DFT results

r²SCAN+rVV10 gives Rh₂NiSb₃ (R3̄c) a theoretical density of 9.47 g/cm³, a decomposition energy (negative if stable) of 14 meV/atom, an E_coh of 4.59 eV atom⁻¹ and a density of states at the Fermi level of 0.48 per eV per atom.

r²SCAN predicts that AuGaHfO3 (P21/c) has a theoretical density of 10.78 g/cm³, a decomposition energy (negative if stable) of 80 meV/atom, an E_coh of 5.95 eV atom⁻¹ and a density of states at the Fermi level of 0.04 per eV per atom.

r²SCAN predicts that BaPt2O5 (P-1) has a V/N of 15.4 Å³ per atom.

r²SCAN predicts that the Rh₇NiFe₈ (111) surface (Pm3̄m) has a surface energy γ of 2.32 J/m2.